Q: What does ωB97X-D3(BJ) give for the exchange reaction MoOCl4(g) + GeH4(g) → MoH(O)Cl3(g) + GeH3Cl(g)?
A: The Ge-Cl distance (new bond in the second product) is 2.15 Å, the Ge-Cl Mayer bond order (new bond in the second product) is 1.01 and the Hirshfeld charge on the Ge in the second product is 0.33 e.